First-principles data

| Compound | Space group | Case | Functional | Remark | Result |
|---|---|---|---|---|---|
| monoclinic Sn3ZnPb2S6 | C2/m | - | HSEsol | - | calculated band gap 0.61 eV |
| CsRbAgSb | Ama2 | +1.5% biaxial strain in the (001) plane | MN12-SX | - | calculated smallest direct gap 1.264 eV |
| rhombohedral B4N2PAs | R3m | - | SevenNet-l3i5 (machine-learned potential) | doubtful: it relaxed to a cell whose proportions differ from the given one's by over 8% | mean atomic volume 8.7 A^3/atom |
| ScAgPdIn | I-4m2 | on the lattice of ScIrPdIn | hybrid DFT (HSE06) | - | calculated band gap 0.00 eV |